Calculated properties

- Cu<sub>2</sub>HgSiTe<sub>2</sub>Se<sub>2</sub> in C2: r²SCAN+rVV10 bulk modulus 63 GPa